Calculations on the Sc-Ir-Cu compound Sc3Ir2Cu in #65 with r2SCAN yield a volume per atom of 17 Å3/atom.
Calculations on barium gold oxide (Ba4Au2O) in #139 with r2SCAN yield a volume per atom of 34 Å3/atom.